DFT results

At the ωB97X-D3(BJ) level, an intermediate complex in the gas-phase insertion reaction of YCl3 with SiF2 forming Y(SiClF2)Cl2 (on the singlet surface but off the reaction path, with the old bonds as well as the new) shows a distance between the Y and Cl atoms whose bond is broken in the reaction of 2.62 Å, an Y-Cl MBO (bond broken on reaction) of 0.52, a separation of the yttrium and silicon atoms between which the reaction forms a bond of 3.06 Å, a bond order (Mayer) of the Y–Si bond formed on going from reactants to products of 0.06, a separation of the silicon and chlorine atoms between which the reaction forms a bond of 2.37 Å and a bond order (Mayer) of the Si–Cl bond formed on going from reactants to products of 0.66.